Computed values

compound, symmetry, case, expt., method, remark, result
Ba4Sr4Ca5, I4/m, -, -, SOGGA, -, electronic density of states near the Fermi level (within about 0.4 eV) 1.573 states/eV per atom
Ru4AuAl5, P4/mmm, "(110) surface, 8.6 Å film", -, MS-B86bl, doubtful: it includes the strain energy of another functional's geometry, γ_surf 2.10 J/m^2
perovskite potassium nickel trifluoride, -, "neutral Ni vacancy, calculated in a cell of 40 atoms", "undoped KNiF3 (cubic perovskite, Pm-3m): band gap = 6.2 eV (approximate value)", TPSS, -, calculated widest band gap in the vicinity of the Fermi level 0.993 eV; calculated E_LUMO − E_HOMO 0.000 eV
hexagonal Au2SnBi(11-20) slab, P-6m2, 6.7 Å thick, -, r²SCAN, -, WF 4.48 eV
hexagonal ZrPtSi(10-10) slab, P63mc, 14.6 Å thick, -, HSE06, -, electronic density of states near the Fermi level (within about 0.2 eV) 0.307 states/eV per atom
monoclinic TaNi4Ga(010) slab, C2/m, 7.8 Å thick, -, HSEsol, -, electronic density of states near the Fermi level (within about 0.2 eV) 0.452 states/eV per atom
Mg3Y3Zn2Al, -, "(10-10) surface slab, ≈13-Å-thick layer, indices in the ordered crystal's lattice basis", -, PBEsol, -, lattice parameter a 4.061 Å; b lattice parameter 7.579 Å; avg. NN distance rNN 2.867 Å; vertical distance between the top and bottom atoms 11.67 Å
Cu3Au-type TiIr3, -, "substitutional Cd on the Ir site, 1 in every 24 substituted", -, optB88-vdW, -, electronic density of states near the Fermi level (within about 0.4 eV) 0.705 states/eV per atom
L12 zirconium trialuminide(111) slab, Pm-3m, 4.7 Å thick, "bulk ZrAl3 (tetragonal, I4/mmm): band gap = 0 eV (a metal, no gap)", TASK, -, calculated E_gap 0.00 eV
monoclinic Ba3In2Ge4(110) slab, C2/m, 8.4 Å thick, -, HSE06, -, calculated smallest direct gap 0.335 eV
triclinic HMnCl3, P-1, -, -, SOGGA, not the ground state, largest local spin magnetic moment μ_spin 4.437 μB
trigonal LaH2I, P-3m1, "nanosheet, 2-layer-thick film", -, N12-SX, -, CBM effective mass 0.89 mₑ